Simulation summary

When the (001) surface of Al2O3 in C2/c (11.6 Å film) is calculated with hybrid DFT (HSE06), the E_vac − E_VBM is 7.36 eV.